DFT results

PBE+D3(BJ) gives an As(Se) center in Mo₂S₂SeTe (P3m1, No. 156) (1 in 4) a cell parameter a of 3.272 Å, a unit-cell parameter c of 12.34 Å, an average distance from the dopant site to its 3 nearest neighbors of 2.548 Å and a relative variation of the volume per atom of -1.050 %. r2SCAN meta-GGA gives Mg₄SSe₂Te (Cm, No. 8) a cell parameter a of 14.04 Å, a unit-cell parameter b of 4.245 Å and a unit-cell parameter c of 7.340 Å. DFT-LDA predicts that a Li(Ni) center in Fe₂CoNi (P4/mmm, No. 123) (12.5% Li) has a cell parameter a of 2.845 Å, a unit-cell parameter c of 5.225 Å, an average distance from the dopant site to its 14 nearest neighbors of 2.553 Å and a relative variation of the volume per atom of -0.105 %. r2SCAN+D3(BJ) predicts that Mo₃WS₄Se₄ (R3m, No. 160) has a cell parameter a of 6.475 Å, a unit-cell parameter c of 18.90 Å, a calculated density of 6.650 g cm⁻³, an average nearest-neighbor distance of 2.443 Å and an average spacing between neighboring layers of 6.299 Å. DFT (PBE) gives a Sn(Zr) center in ZrTi₂N₃ (P3̄m1, No. 164) (1 in 4) a cell parameter a of 3.105 Å, a unit-cell parameter c of 7.610 Å, an average distance from the dopant site to its 6 nearest neighbors of 2.256 Å and a relative variation of the volume per atom of 1.352 %. DFT (PBE) predicts that a Pb(Ga) center (site 1 of 2) in Ga₂AlN₃ (P6₃mc, No. 186) (1 in 12) has a cell parameter a of 3.219 Å, a unit-cell parameter c of 15.73 Å, an average distance from the dopant site to its 4 nearest neighbors of 2.280 Å and a relative variation of the volume per atom of 3.300 %. DFT (PBEsol) gives Zr substituting for Ti in HfTiSi2 (Pmn21) (25% Zr) a cell parameter a of 3.709 Å, a unit-cell parameter b of 6.714 Å, a unit-cell parameter c of 5.137 Å, an average distance from the dopant site to its 7 nearest neighbors of 2.685 Å and a relative variation of the volume per atom of 2.448 %. PBE+D3(BJ) predicts that Ti substituting for Nb in SbNbS4 (P3m1) (1 in 4) has a cell parameter a of 3.504 Å, a unit-cell parameter c of 11.68 Å, an average distance from the dopant site to its 6 nearest neighbors of 2.468 Å and a relative variation of the volume per atom of -0.047 %.